{"compound": "Si-O bond cleavage in Si(OH)3-OH by H2PO4⁻ in aqueous solution", "system": "3 additional explicit H₂O, etchant at 1 mol L⁻¹, associative reaction path", "method": "r2SCAN-D4/SMD//B3LYP-D4", "remark": "this method missed its lab check", "largest free energy barrier at 25 °C measured from the reactants or any preceding minimum [kJ/mol]": 50.2, "log10 of the per-bond transition state theory rate in s⁻¹ at 25 °C in 1 M etchant": 4.0}
{"compound": "bilayer of α-In2Se3-type In2S3 (fourfold side up) on α-In2Se3-type In2S3 (fourfold side down) sliding from AbBcA BaCcB to AbBcA CbAaC stacking", "system": "bottom-up stacking notation, uppercase anions", "method": "rev-vdW-DF2", "remark": "not checked against measurements; a layer's own planes slip at some shifts, so it may keep its form only by symmetry; sensitive to the choice of valence shells; a change to the β form may be easier than sliding", "sliding activation barrier Ea [meV per unit cell]": 22.35, "interlayer slip barrier per unit interface area [meV Å⁻²]": 1.705}
{"compound": "the gas-phase reaction Mo(MeCp)(CO)2(NO) + H2 → MoH(CO)2(NO) + MeCpH", "method": "PBE0-D3(BJ)", "remark": "not checked against measurements", "298 K reaction enthalpy [kJ/mol]": 304.3, "ΔS of reaction at T = 298 K and p = 1 bar [J/(mol K)]": 75}
{"compound": "aqueous oxidation of the Si-Si bond of Si(SiH3)(SnH3)(OH)-SiH3 (a cluster model of SiGeSn) by peracetic acid", "system": "3 extra explicit H2O, [etchant] = 1 M, multistep oxidation pathway", "method": "ωB97M-V/C-PCM//B3LYP-D4", "remark": "this method missed its lab check", "largest free energy barrier at 25 °C measured from the reactants or any preceding minimum [kJ/mol]": 93.8, "log10 of the per-bond transition state theory rate in s⁻¹ at 25 °C in 1 M etchant": -3.6}
{"compound": "180° (100) domain wall of tetragonal PbTi0.500Hf0.500O3", "system": "180-site random alloy, single realization", "method": "LDA on r2SCAN+rVV10 geometries", "remark": "not checked against measurements", "domain wall formation energy per unit area [mJ/m²]": 85}
{"compound": "C", "space_group": "Fd-3m", "system": "Ag on C's site, neutral, 3 unpaired electrons, 1e20 defects/cm³", "method": "HSE06 (partly with r2SCAN force constants) + T-matrix and Boltzmann transport", "remark": "the same calculation in r2SCAN missed its lab check; leaves out scattering by the defect's spin or reorientation; from a small supercell, whose images affect the defect strongly", "mean phonon-defect scattering rate at 4 THz (force-constant perturbation only) [ns⁻¹]": 0.33, "mean phonon-defect scattering rate at 6 THz (force-constant perturbation only) [ns⁻¹]": 1.9, "mean phonon-defect scattering rate at 8 THz (force-constant perturbation only) [ns⁻¹]": 7.9, "mean phonon-defect scattering rate at 12 THz (force-constant perturbation only) [ns⁻¹]": 290, "mean phonon-defect scattering rate at 16 THz (force-constant perturbation only) [ns⁻¹]": 120, "mean phonon-defect scattering rate at 24 THz (force-constant perturbation only) [ns⁻¹]": 100}
{"compound": "single interstitial Ru atom in a-Si3N4", "system": "q = +1, midgap Fermi level, mean over the most stable site in each supercell", "method": "DD-PBE0 on r2SCAN geometries", "remark": "not checked against measurements; a learned potential made the glass; the guest binds to a flaw of the glass in some cells", "solution energy with a gas-phase Ru atom as reference [eV]": -3.16}
{"compound": "Ca-doped antipolar orthorhombic Pbca Hf0.5Zr0.5O2 with 3.12% Ca on the cation sites and 1.56% charge-compensating O vacancies on the O sites", "system": "polar-phase (111) in-plane lattice, ε∥ = 0%, this phase in its lowest-energy epitaxial orientation, single quasirandom Zr16Hf15CaO63 supercell", "method": "HSE06 on r2SCAN+rVV10 geometries", "remark": "not checked against measurements", "top of the occupied states relative to that of the polar orthorhombic Pca2_1 film, anion-aligned [eV]": -0.11, "CBM relative to the polar Pca21 film's CBM, anion-aligned [eV]": 0.20}